HSE06, with r²SCAN's spin-orbit correction predicts that CaFe2O4-type CaGa2O4 (wavelength: 193, thickness: 2000, diameter: 80, bias: 5, gap: HSE06, bands: semilocal) has a calculated bandgap of the photodiode absorber of 5.10 eV.

r²SCAN predicts that Ca4Gd4Ti4Ta3NbO28 [P2/m, No. 10] has a V/N of 12.4 Å^3/atom.

r²SCAN predicts that MgGa2GeN4 [Pmn2_1, No. 31] has a r2SCAN-calculated ε_inf of 5.04.

r²SCAN predicts that the Zr3SiC2(20-21) surface [P6_3/mmc, No. 194] has a surface energy per unit area of 2.00 J m-2.

DD-r²SCANH with spin-orbit coupling predicts that Ca2CrRe2O12 [Pba2, No. 32] has a calculated Eg of 5.46 eV.

r²SCAN predicts that Hf3ZrC2 [R-3m] has a crystallographic density Dx of 10.88 g/cm3, an E_hull (compound itself excluded from the hull) of 45 meV per atom, a cohesive energy (E_coh) of 7.44 eV per atom and a Fermi-level density of states of 0.56 per eV per atom.

r²SCAN gives CsAsO3 [P2_1/c, No. 14] a net magnetization of 0.00 μ_B/atom.

PBE0 gives Lu4Hf3O12 [P-1, No. 2] an electronic contribution to the dielectric constant of 3.91, a lowest optical phonon frequency at Γ of 69 cm^-1 and a maximum zone-center phonon frequency with LO-TO splitting of 747 cm^-1.